{"compound": "hexagonal CaHg2 (11-20) surface", "space_group": "P6/mmm, #191", "system": "4.9 Å film", "method": "PBEsol", "remark": "doubtful", "density of states N(E) averaged over approximately E_F ± 0.2 eV [states/eV per atom]": 0.791}
{"compound": "SrMn2C2", "space_group": "I4/mmm", "method": "PBEsol", "remark": "doubtful: it relaxed to a cell whose proportions differ from the given one's by over 8%", "net magnetic moment μ [μB per atom]": 0.3}